First-principles data

With DFT-r2SCAN, we obtain for tetragonal CaYCo4Ge4 (P4/mmm, tetragonal) (remark: metallic, and in good metals electrons carry most of the heat) a bulk over shear modulus of 1.31, a longitudinal sound speed of 5.37 km/s, a transverse sound speed of 3.30 km/s, a mean sound speed of 3.65 km/s, a Debye temperature of 432 K and a minimum lattice thermal conductivity of 1.1 W/(m K).
Calculations on tetragonal Hf4Fe3Ru (P4/mmm, tetragonal) with DFT-r2SCAN (remark: metallic, and in good metals electrons carry most of the heat) yield a bulk over shear modulus of 1.88, a longitudinal sound speed of 4.74 km/s, a transverse sound speed of 2.65 km/s, a mean sound speed of 2.95 km/s, a Debye temperature of 349 K and a minimum lattice thermal conductivity of 0.89 W/(m K).
Calculations on orthorhombic Ti6Co2Ni (Fmmm, orthorhombic) with DFT-r2SCAN (remark: metallic, and in good metals electrons carry most of the heat) yield a bulk over shear modulus of 1.91, a longitudinal sound speed of 6.39 km/s, a transverse sound speed of 3.55 km/s, a mean sound speed of 3.95 km/s, a Debye temperature of 483 K and a minimum lattice thermal conductivity of 1.3 W/(m K).
With DFT-r2SCAN, we obtain for monoclinic Sr3Fe2Cu2As4 (P2/c, monoclinic) (remark: metallic, and in good metals electrons carry most of the heat) a bulk over shear modulus of 1.59, a longitudinal sound speed of 4.65 km/s, a transverse sound speed of 2.72 km/s, a mean sound speed of 3.02 km/s, a Debye temperature of 321 K and a minimum lattice thermal conductivity of 0.72 W/(m K).